Relaxed structures from a DFT study of interstitial H near the interface of Si3N4 on the polar faces of Al0.25Ga0.75N

They can include metastable forms and reference structures, such as a clean host or a free molecule. Learned potentials proposed many of the starting structures, and made any amorphous part.

A periodic cell (Al40Ga110H43N292Si100, net moment 1 μB), relaxed in HSE06:
585
Lattice="11.0371 11.4701 0 -11.9201 11.4701 0 -0.3003 -0.2072 23.7841" pbc="T T T"
H -4.157 10.339 0.011
H 7.339 10.452 0.049
N -1.267 1.215 0.479
N -1.705 12.67 0.471
N -0.393 18.105 0.53
N 0.034 6.637 0.605
N -2.291 4.431 0.686
N -2.74 15.884 0.675
N 0.757 3.545 0.835
N -0.894 9.695 0.847
N -7.164 11.088 0.763
N -4.922 13.464 0.798
N 6.589 13.487 0.826
N -8.081 14.202 0.827
N 0.319 14.998 0.842
N -5.825 16.515 0.752
N 5.649 16.502 0.759
N 1.692 20.379 0.843
N -1.34 21.162 0.831
N -3.164 7.389 0.92
N -6.227 8.051 0.909
N 5.258 8.078 0.934
N 2.151 8.934 0.894
N 3.407 14.196 0.857
N -3.604 18.861 0.921
N 3.107 5.833 0.964
N -3.994 10.433 1.001
N 7.506 10.459 1.042
N 4.438 11.196 1.001
N -10.272 11.898 0.957
N 1.236 11.908 1.007
N 2.665 17.286 0.959
Ga -3.169 13.976 1.242
Al -2.214 10.979 1.326
Al 9.285 10.988 1.341
Ga 8.333 14.002 1.26
Ga -1.769 19.338 1.334
Al 0.423 1.697 1.351
Ga -0.519 4.885 1.42
Ga -3.641 5.588 1.441
Ga 1.805 7.084 1.397
Ga -1.334 7.877 1.365
Al -10.625 10.201 1.424
Ga -5.372 11.756 1.415
Ga -8.545 12.378 1.432
Al -0.019 13.155 1.37
Ga -6.225 14.679 1.392
Ga 5.266 14.674 1.421
Ga -0.962 16.349 1.394
Ga -4.079 17.061 1.433
Ga 1.353 18.531 1.373
Ga 2.588 4.118 1.454
Al 4.774 6.298 1.451
Ga -4.486 8.646 1.539
Ga 7.006 8.663 1.546
Ga -7.569 9.341 1.491
Ga 3.928 9.384 1.531
Al 0.862 10.211 1.453
Ga 6.189 11.812 1.547
Ga 2.951 12.397 1.524
Ga 2.147 15.578 1.464
Al 4.327 17.748 1.451
N -2.245 10.948 3.241
N -3.122 13.995 3.25
N 0.371 1.77 3.27
N -2.666 2.534 3.271
N -0.505 4.858 3.327
N -1.373 7.855 3.315
N 9.254 10.949 3.255
N -0.08 13.239 3.285
N -0.95 16.326 3.307
N -1.806 19.321 3.294
N 0.434 21.556 3.33
N 2.585 4.07 3.401
N -3.647 5.56 3.366
N -6.646 6.339 3.372
N 4.838 6.346 3.374
N 1.745 7.129 3.389
N -4.525 8.625 3.447
N -7.573 9.331 3.415
N 0.868 10.091 3.357
N -5.386 11.684 3.364
N -8.416 12.437 3.378
N -6.251 14.805 3.35
N 5.232 14.804 3.377
N 2.14 15.537 3.411
N -4.086 17.029 3.359
N 1.298 18.592 3.369
N 6.966 8.634 3.458
N 3.914 9.341 3.459
N 6.137 11.706 3.468
N 3.06 12.449 3.452
Al 3.054 5.843 3.921
Ga -0.926 9.662 3.945
Ga -10.222 11.927 3.912
Ga 1.248 11.932 3.942
Ga -1.819 12.724 3.946
Ga -4.917 13.493 3.921
Ga -2.712 15.767 3.947
Al 2.605 17.311 3.923
Ga -1.355 21.123 3.938
Ga -1.362 1.257 3.953
Ga 0.815 3.532 3.967
Ga -2.266 4.304 3.962
Ga -0.023 6.622 4.001
Ga -3.146 7.354 3.982
Al -6.257 8.089 4.011
Al 5.232 8.094 4.022
Al 2.153 8.87 4.015
Ga -4.02 10.445 3.968
Ga 7.488 10.441 4.007
Ga -7.126 11.153 4.03
Ga 6.582 13.518 3.976
Ga -8.008 14.238 3.982
Ga 3.472 14.25 4.019
Ga 0.367 15.002 3.97
Al -5.823 16.538 3.97
Al 5.654 16.541 3.981
Ga -0.467 18.085 3.993
Ga -3.58 18.822 3.976
Al 1.707 20.332 3.996
Ga 4.37 11.162 4.063
N 3.008 5.848 5.848
N 2.561 17.321 5.85
N -1.373 1.233 5.904
N 0.782 3.549 5.92
N -2.223 4.31 5.909
N -5.368 5.053 5.864
N -0.027 6.566 5.947
N -3.143 7.367 5.916
N -6.283 8.135 5.89
N 5.205 8.134 5.901
N -9.308 8.856 5.897
N 2.17 8.861 5.912
N -0.941 9.66 5.892
N -4.054 10.461 5.919
N -10.219 11.935 5.887
N 1.254 11.941 5.911
N -1.821 12.705 5.897
N -4.928 13.433 5.894
N 6.557 13.448 5.936
N -8.019 14.225 5.924
N 0.337 15.022 5.924
N -2.664 15.775 5.898
N -5.805 16.518 5.855
N -0.468 18.033 5.943
N -3.576 18.833 5.913
N -1.374 21.124 5.888
N 7.44 10.456 5.951
N -7.105 11.134 5.98
N 4.379 11.14 6.011
N 3.46 14.236 5.953
Ga -2.704 2.507 6.527
Ga 2.577 4.056 6.516
Al -0.49 4.807 6.522
Ga -3.603 5.566 6.501
Ga -6.703 6.328 6.517
Ga 4.782 6.324 6.513
Al 1.729 7.099 6.488
Ga -1.364 7.88 6.532
Ga 6.987 8.644 6.515
Ga -4.503 8.652 6.504
Al -7.58 9.37 6.521
Al 3.905 9.371 6.527
Ga -10.638 10.15 6.548
Ga -2.268 10.924 6.544
Al -5.37 11.689 6.528
Al 6.118 11.691 6.543
Ga -3.157 13.975 6.511
Ga -6.246 14.734 6.526
Ga 2.128 15.532 6.532
Al -0.935 16.277 6.525
Ga -4.041 17.032 6.496
Al 1.284 18.569 6.492
Ga -1.801 19.347 6.537
Ga 0.395 1.741 6.557
Ga 0.835 10.153 6.554
Ga 9.226 10.92 6.556
Ga -8.461 12.439 6.557
Ga 3.017 12.444 6.572
Ga -0.056 13.216 6.564
Ga 5.232 14.743 6.551
N -0.487 4.788 8.415
N -3.655 5.553 8.433
N 1.727 7.093 8.374
N -4.538 8.629 8.446
N -7.557 9.33 8.41
N 3.928 9.328 8.414
N -5.384 11.688 8.432
N 6.1 11.687 8.445
N -0.93 16.262 8.421
N -4.092 17.024 8.432
N 1.284 18.567 8.382
N 0.42 1.697 8.524
N -2.718 2.5 8.463
N 2.613 4.005 8.474
N -6.655 6.317 8.475
N 4.829 6.313 8.47
N -1.377 7.912 8.471
N 6.95 8.623 8.456
N -10.631 10.19 8.52
N 0.845 10.193 8.522
N -2.272 10.918 8.494
N 9.217 10.912 8.503
N -8.496 12.469 8.517
N 2.982 12.475 8.532
N -0.028 13.175 8.532
N -3.165 13.974 8.453
N -6.287 14.754 8.484
N 5.189 14.757 8.503
N 2.167 15.481 8.49
N -1.813 19.38 8.477
Ga -2.281 4.31 9.023
Ga -0.041 6.602 9.011
Ga -3.171 7.361 9.008
Al -6.26 8.09 9.027
Al 5.226 8.087 9.026
Ga -2.723 15.781 9.029
Al -5.812 16.502 9.047
Ga -0.48 18.073 9.028
Ga -3.604 18.827 9.02
Ga -1.387 1.232 9.109
Ga 0.845 3.512 9.119
Al -5.375 5.035 9.054
Ga 3.023 5.813 9.077
Ga -9.324 8.857 9.11
Ga 2.157 8.855 9.095
Ga -4.056 10.41 9.083
Ga 7.43 10.406 9.087
Ga -7.168 11.133 9.06
Ga 4.312 11.134 9.061
Ga -1.836 12.708 9.108
Ga -4.941 13.469 9.089
Ga 6.539 13.468 9.095
Al -8.02 14.225 9.091
Al 3.454 14.23 9.108
Ga 0.399 14.989 9.134
Ga 2.578 17.287 9.094
Ga -0.923 9.696 9.181
Al -10.199 11.921 9.162
Al 1.275 11.927 9.164
Ga -1.357 21.161 9.195
N -2.293 4.304 10.942
N -5.359 4.996 10.944
N -0.031 6.634 10.931
N -3.15 7.376 10.912
N -6.278 8.08 10.914
N 5.211 8.077 10.911
N -5.795 16.465 10.941
N -3.579 18.845 10.927
N -1.414 1.285 11.048
N 2.959 5.834 11.021
N -4.057 10.407 11.046
N 7.427 10.403 11.047
N -7.218 11.041 11
N 4.259 11.042 11
N -8.017 14.225 10.987
N 3.455 14.233 11.006
N -2.73 15.78 10.953
N 2.516 17.309 11.04
N -0.464 18.107 10.952
N 0.814 3.485 11.111
N -9.307 8.802 11.078
N 2.176 8.797 11.054
N -10.234 11.914 11.084
N 1.241 11.923 11.084
N -1.86 12.763 11.05
N -4.887 13.445 11.059
N 6.588 13.442 11.063
N 0.372 14.965 11.13
N -0.93 9.753 11.194
N -1.365 21.218 11.214
Ga -0.518 4.853 11.5
Ga 4.775 6.265 11.547
Ga -0.959 16.332 11.528
Al 0.35 1.697 11.635
Al -2.698 2.567 11.563
Ga -3.625 5.613 11.568
Ga -6.703 6.265 11.558
Al 1.659 7.065 11.644
Ga -1.395 7.898 11.575
Ga -4.508 8.59 11.557
Ga 6.979 8.589 11.562
Al -7.56 9.26 11.601
Al 3.922 9.257 11.585
Ga -5.463 11.634 11.593
Ga 6.018 11.628 11.59
Al -0.095 13.176 11.641
Al -3.141 14.046 11.576
Ga -6.256 14.693 11.623
Ga 5.223 14.694 11.629
Ga -4.065 17.085 11.583
Ga -1.827 19.364 11.608
Ga -2.356 11.024 11.747
Ga -8.447 12.433 11.697
Ga 3.03 12.431 11.7
Al 1.221 18.538 11.678
Ga 2.599 4.046 11.752
Ga 0.938 10.109 11.832
Ga 9.125 11.018 11.754
Ga 2.156 15.524 11.783
Ga -10.541 10.113 11.867
H 0.234 1.475 13.21
H -0.221 12.976 13.219
H -8.215 12.591 13.282
H 3.277 12.59 13.285
N -2.546 2.922 13.367
N -0.703 5.177 13.418
N 4.99 6.093 13.445
N -4.524 8.261 13.44
N -5.846 11.485 13.425
N 5.638 11.469 13.42
N -2.996 14.415 13.383
N -3.419 5.749 13.481
N -6.484 6.09 13.455
N 1.363 7.152 13.508
N -1.519 7.803 13.461
N 6.969 8.27 13.45
N 4.047 8.678 13.529
N -1.137 16.665 13.455
N -3.855 17.234 13.498
N -1.941 19.277 13.501
N 2.941 4.237 13.622
N -7.438 8.676 13.555
N 0.937 18.616 13.551
N -6.362 14.598 13.725
N 5.118 14.597 13.73
N 2.496 15.74 13.662
H -0.038 4.516 13.849
N -9.916 9.822 13.82
N 1.566 9.833 13.752
N -2.924 11.477 13.8
N 8.56 11.452 13.798
Si -2.343 4.545 13.906
H -7.229 9.608 13.946
H 4.249 9.61 13.921
H -5.393 14.85 13.946
Si -2.78 16.033 13.931
H -0.472 16.001 13.878
Si -3.109 7.393 13.985
Si -6.01 7.601 14.038
Si 5.477 7.602 14.031
H 6.087 14.848 13.951
Si -3.537 18.874 14.012
Si -0.247 6.821 14.056
Si -0.669 18.303 14.118
Si -7.39 16.106 14.196
Si 4.097 16.109 14.216
H 0.405 2.611 14.262
Si 2.366 8.336 14.265
H -2.18 10.986 14.35
H -0.002 14.125 14.295
Si 1.928 19.806 14.318
H 9.298 10.964 14.354
Si 5.148 12.805 14.443
Si -4.543 11.191 14.486
Si 6.937 11.174 14.486
Si -6.337 12.815 14.452
Si 8.375 13.173 14.548
Si -3.102 13.194 14.563
N 0.52 3.35 14.966
Si 0.876 10.622 15.028
N 0.101 14.86 15.004
Si 2.149 3.856 15.072
Si -10.592 10.589 15.117
N 6.801 12.844 15.139
N -4.68 12.856 15.149
Si 1.723 15.367 15.126
N 1.067 12.289 15.342
N -10.413 12.261 15.385
N -0.829 10.66 15.469
N -1.257 22.095 15.538
N -2.303 4.277 15.57
N -2.724 15.787 15.599
N -5.812 7.644 15.749
N 5.685 7.647 15.74
N -3.045 7.834 15.69
N -8.573 14.202 15.706
N 2.916 14.204 15.708
N -3.467 19.314 15.723
N -1.408 1.791 15.75
N -0.447 6.724 15.786
N -4.91 10.171 15.781
N 6.581 10.18 15.801
N -7.286 11.935 15.773
N 4.199 11.935 15.759
N -1.838 13.308 15.759
N 2.795 8.008 15.946
N -7.258 16.302 15.924
N -0.835 18.252 15.872
Si -0.899 3.404 15.99
N -8.688 8.036 16.012
Si -1.312 14.926 16.02
N 4.251 16.293 15.95
Si -0.118 0.784 16.135
Si -0.554 12.273 16.099
Si 2.565 12.639 16.124
H -2.473 5.054 16.192
N 1.909 5.21 16.16
Si -8.921 12.646 16.155
H -2.882 16.579 16.204
Si -4.465 8.579 16.278
Si 7.023 8.586 16.295
N 1.5 16.71 16.264
N 1.269 10.012 16.622
Si -1.7 7.528 16.701
Si -7.123 7.916 16.748
Si 4.356 7.907 16.718
N -10.204 10.018 16.759
Si -6.234 10.859 16.768
Si 5.241 10.854 16.773
Si -7.426 14.832 16.842
Si 4.089 14.799 16.832
Si -2.122 19.043 16.756
Si 0.427 5.643 16.878
H -5.548 13.549 16.925
Si 3.374 5.404 17
H 5.964 13.499 16.965
Si 0.045 17.214 17.009
Si -0.369 10.169 17.072
Si 2.992 16.843 17.067
Si -0.819 21.657 17.16
Si 2.48 9.145 17.336
N 4.21 9.555 17.326
N -0.44 4.15 17.43
N -7.25 9.564 17.379
Si -8.981 9.154 17.451
N -0.852 15.671 17.465
N -6.274 13.845 17.582
N 5.221 13.811 17.591
H -4.689 6.034 17.733
N -1.168 8.869 17.718
H -5.097 17.505 17.694
N -0.579 11.749 17.819
N 2.118 12.79 17.775
N -9.376 12.854 17.793
N -1.633 20.375 17.801
N -0.167 0.304 17.863
N -2.095 6.413 17.928
N 4.029 6.679 17.907
N -4.417 8.763 17.994
N 7.07 8.77 18.01
N -5.117 11.595 18.016
N -2.509 17.887 17.954
N 3.605 18.157 17.957
N 3.444 4.048 18.058
H 0.966 7.531 18.129
N 6.302 11.569 18.078
H 1.429 12.124 18.094
N 3.057 15.449 18.07
H -9.932 12.12 18.203
N 0.596 6.599 18.279
N 0.165 18.21 18.445
H -3.14 13.592 18.47
H 8.254 13.631 18.639
Si -3.548 5.985 18.665
Si -4.149 10.364 18.703
Si -3.979 17.441 18.652
Si 7.315 10.361 18.762
Si 2.264 14.15 18.79
Si -9.268 14.229 18.802
Si -1.414 3.891 18.9
N 1.899 8.8 18.938
Si -1.85 15.345 18.901
N -1.833 2.212 18.991
Si 5.343 12.74 19.049
Si -6.053 12.754 19.001
N -2.249 13.657 18.955
N -3.119 4.423 19.215
Si -0.861 6.52 19.167
N -9.378 8.847 19.191
Si -1.552 12.122 19.244
N -3.551 15.877 19.197
Si -1.343 17.971 19.241
N -2.53 10.657 19.282
Si 9.902 12.148 19.28
Si -1.41 9.273 19.403
N 8.943 10.672 19.36
Si -1.835 20.765 19.495
Si 4.289 6.245 19.61
Si -4.977 8.124 19.567
Si 6.52 8.105 19.56
Si 3.836 17.737 19.676
N -6.964 11.399 19.804
Si 1.165 18.732 19.789
N 1.325 3.107 19.862
N -0.531 5.008 19.899
N 4.452 11.247 19.881
N 3.51 13.647 19.882
N -8.088 13.761 19.942
N 0.951 14.471 19.874
N -0.96 16.42 19.928
N -6.485 16.349 19.991
N 4.985 16.35 20.038
N -3.955 6.881 20.103
N -1.513 7.758 20.148
N -6.581 7.912 20.125
N 4.913 7.858 20.066
Si 1.605 10.056 20.132
N 2.127 17.324 20.13
N -4.411 18.308 20.098
N 6.605 9.717 20.195
N -4.854 9.759 20.157
N -5.516 13.931 20.227
N 5.979 13.921 20.249
N -2.022 19.237 20.183
Si -4.359 4.024 20.308
N 2.629 6.047 20.313
N -0.095 9.937 20.286
Si -4.807 15.5 20.285
Si -9.776 10.076 20.423
N 1.716 11.749 20.414
N -9.804 11.812 20.366
N -0.484 21.368 20.437
Si 1.126 4.774 20.477
Si 0.716 16.114 20.474
Si 2.122 7.695 20.587
Si -6.703 9.743 20.646
Si -8.165 12.208 20.646
Si -7.016 14.826 20.605
Si 4.475 14.804 20.615
Si 4.666 9.598 20.658
Si 3.34 12.155 20.706
Si 1.115 1.637 20.913
H -0.433 10.692 20.888
Si 0.69 13.034 20.935
N -0.501 0.945 21.004
N -0.934 12.4 20.985
H -0.837 22.185 20.951
N 2.853 9.231 21.14
Si -2.743 7.387 21.299
Si -3.231 18.824 21.325
H -0.292 19.679 21.349
N 0.259 18.823 21.398
N -8.348 9.901 21.516
H 0.169 8.339 21.589
N 0.719 7.488 21.69
Si -4.211 10.099 21.749
Si 7.2 10.038 21.789
N -4.131 4.321 22.043
N -3.543 11.753 22.002
N -4.568 15.783 22.025
N -3.235 8.77 22.136
N 7.902 11.705 22.055
N 0.754 4.878 22.194
N -1.925 6.051 22.235
N 8.164 8.703 22.192
N -5.947 10.153 22.245
N 0.348 16.284 22.185
N -2.364 17.482 22.207
N 5.415 10.038 22.274
H -4.356 12.32 22.26
H 7.101 12.278 22.34
N -7.861 12.422 22.323
N -7.409 15.117 22.256
N 4.051 15.059 22.26
Si -1.684 1.248 22.387
N 1.662 2.323 22.402
N -1.376 3.044 22.384
H -6.066 6.104 22.378
H 5.473 6.139 22.365
N 3.63 12.337 22.378
Si -2.105 12.721 22.373
N 1.226 13.729 22.424
N -1.804 14.497 22.384
Si -0.599 17.696 22.493
Si -0.179 6.275 22.591
Si -2.517 4.418 22.697
Si -2.958 15.867 22.685
Si -7.425 10.84 22.797
Si -6.152 16.224 22.781
Si 5.307 16.197 22.788
Si 0.364 3.38 22.893
Si 2.977 13.832 22.933
Si -8.501 13.896 22.893
Si -0.067 14.81 22.904
Si 4.065 10.789 23.062
H -1.236 9.467 23.61
H 1.458 20.161 23.607
H -1.689 20.944 23.594
H -3.501 7.333 23.693
H -6.499 7.895 23.675
H 4.975 7.957 23.701
H 1.937 8.756 23.659
H -3.962 18.836 23.697
